DFT results

LaScNi4In2 (P-6m2) (on the lattice of LaYNi4In2) was studied in HSE06, where its mean density of states in a window of roughly ±0.2 eV centred on E_F equals 0.472 states/eV per atom. orthorhombic MgPd₂Pt₂ (Immm) (cell parameters taken from Pt₂Pd₂Zn) was studied in HSE06, where its mean density of states in a window of roughly ±0.2 eV centred on E_F equals 0.499 states/eV per atom. Within PBEsol, tetragonal CuTaZn₂ (P4/mmm) is found to have a mean density of states in a window of roughly ±0.2 eV centred on E_F of 0.371 states/eV per atom, a ⟨v_F⟩ of 6.739 10⁵ m/s, a Voigt–Reuss–Hill shear modulus of 68.97 GPa, an E_Hill of 180.2 GPa, a second-order elastic constant C11 of 253.5 GPa and a second-order elastic constant C12 of 101.2 GPa. Within OFR2, tetragonal SiTa₂ (I4/mcm) (-2.4% biaxial strain parallel to (110)) is found to have a mean density of states in a window of roughly ±0.2 eV centred on E_F of 0.521 states/eV per atom, an energy difference ΔE with respect to the unstrained lattice of 26.78 meV/atom and an average of the two in-plane principal stresses (tension taken as positive) of -11.62 GPa. Zr2CoAs4 (P-4m2) was studied in OFR2, where its mean density of states in a window of roughly ±0.2 eV centred on E_F equals 0.600 states/eV per atom. Within r2SCAN, rhombohedral ordered GaAs₀.₂₅Sb₀.₇₅ (R3m) is found to have a mean density of states in a window of roughly ±0.2 eV centred on E_F of 0.026 states/eV per atom. rhombohedral Te₂Zr (R3̄m) was studied in HSE06+D3(BJ), where its mean density of states in a window of roughly ±0.2 eV centred on E_F equals 0.239 states/eV per atom. Within HSE06, AgTlSe2 (R-3m) (+2.4% biaxial strain in the (11-20) plane) (remark: doubtful: the cells may differ in a second way, such as a distortion that only some of them made, so their differences needn't come from the stated change) is found to have a mean density of states in a window of roughly ±0.2 eV centred on E_F of 0.086 states/eV per atom, an energy difference ΔE with respect to the unstrained lattice of -7.365 meV/atom and an average of the two in-plane principal stresses (tension taken as positive) of 1.238 GPa.